At the WC level, In3Rh2Ru (I4/mmm) ((001) in-plane biaxial strain of +0.75%) shows an electronic density of states near the Fermi level (within about 0.4 eV) of 0.355 states/eV per atom.
According to hybrid DFT (HSE06), SrTaNO2 (Pmc21) (remark: doubtful: two programs disagree under PBEsol) has a power reflection coefficient at 589 nm of 16.94 % and an extinction coefficient κ (λ = 193 nm) of 0.968.